Computed values

Crystal, Symmetry, System, Method, Remark, Result
Pt3PdSe8, P2/m, -, HSE06+D3(BJ), -, calculated VBM–CBM gap 0.29 eV
Ba2AlBi5, I4mm, -, PET-OMat-S (machine-learned potential), without LO-TO splitting, highest optical phonon frequency at Γ 173 1/cm
Sr2CdZnO2Se2, P3m1, -, BLYP, -, direction-averaged hole mass mh (harmonic mean) 0.460 mₑ
BAl3P2As2, Cmm2, -, PBEsol, -, atomic volume 19.2 A^3/atom
WFe2Ni, P4/mmm, -0.8% biaxial strain parallel to (001), PBEsol, -, a-axis length 3.580 angstrom; lattice constant c 3.551 angstrom; calculated density 12.92 g/cm³; ⟨dNN⟩ 2.521 angstrom; shortest Fe nearest-neighbour distance 2.521 angstrom; maximum first-shell Fe–neighbour separation r_max 2.531 angstrom
Rb2TiWN4, I-4, -, WC, -, heat of formation -1.14 eV atom⁻¹
Ba4PtOI2, P2/m, -, MACE-MPA-0 (machine-learned potential), without LO-TO splitting, highest optical phonon frequency at Γ 171 1/cm
CdB2O4, I4/m, -, DD-RSH-CAM, -, calculated VBM–CBM gap 6.25 eV
WMoCr2C2, Pm, -, PBEsol, -, Debye temperature derived from elastic moduli 594.2 K
MgGaSiN3, Cc, -1% biaxial strain in the (001) plane, HSE06, -, calculated VBM–CBM gap 5.10 eV
Ce2MnRuSi2, P-4m2, -, r²SCAN, -, heat of formation -0.57 eV atom⁻¹
Cd3HgTe4, Fmm2, +0.75% strain applied along the [110] axis, r²SCAN, -, direction-averaged hole mass mh (harmonic mean) 0.151 mₑ
ZnMg3S4, P-43m, -, WC, -, K0 26 GPa
FeNi2B, Pnma, +1% biaxial strain parallel to (001), PBEsol, -, a-axis length 5.282 angstrom; b 6.638 angstrom; lattice constant c 4.283 angstrom; calculated density 8.141 g/cm³; ⟨dNN⟩ 2.029 angstrom; shortest Ni nearest-neighbour distance 2.017 angstrom
ZnInPTe, R3m, -, BLYP, -, heat of formation -0.41 eV atom⁻¹
Mg2CrN3, C2/c, -, r²SCAN, -, maximum site-projected spin moment 1.025 μB